Computed values

According to DFT-r2SCAN, ZnInGaS3Te (#1) has a hole mass (harmonic mean over directions) of 0.468 m_e and a highest zone-centre vibration of the computed cell of 338.0 cm⁻¹.
According to DFT-r2SCAN, CaCdZn2S4 (#38) (uniaxially strained by +1.5% along [100]) (remark: without LO-TO splitting) has a highest zone-center phonon frequency of 320 cm⁻¹.
According to MACE-MPA-0 (machine-learned potential), CoNi3Si8 (Pm-3m) (-1.5% uniaxial strain along [110]) has an energy relative to the unstrained cell of 1.616 meV/atom and a uniaxial stress, positive in tension of -2.572 GPa.
At the PBEsol+DMFT level, TiPdSi (#187) (using the ScPdSi cell parameters) shows a largest lasting moment of a d shell in the paramagnet of 0.348 μB, a largest instantaneous moment of a d shell of 1.673 μB and a mass enhancement of the quasiparticles of 1.303.